Computed values

formula	symmetry	method	remark	widening of HSE06's gap by G0W0 [eV]
SrPr2Si2S8	Cc	derived from G₀W₀@HSE06	4f levels left out	0.98